Simulation summary

| formula | system | functional | remark | result |
|---|---|---|---|---|
| a shorted capacitor of tetragonal (P4mm) KNbO3 (001) between LaO-ended LaNiO3(001) electrodes | 17 cation planes thick, ending in NbO2, cubic perovskite LaNiO3 strained to fit the film, started as one domain | r2SCAN+rVV10 | not checked against measurements | lower principal epitaxial strain of the electrode on the film (tensile positive) 4.6 %; higher principal misfit strain in the electrode fitted to the film (+ tensile, − compressive) 4.6 % |
| GaN(0001) with 75% of the surface Ga atoms terminated by NH₂ and 25% by NH₃ | etch step *Ga + *NH2 + HF(g) + H2O(g) → *Ga-F + H2O(g) + NH3(g) (HF turning NH2 into NH3, with H2O as the proton's relay), 1.05 nm² surface cell | rev-vdW-DF2//r2SCAN+rVV10 | not checked against measurements; includes a rearrangement after desorption; the polar slab has an unscreened field | desorption energy of the two gaseous products together -1.27 eV |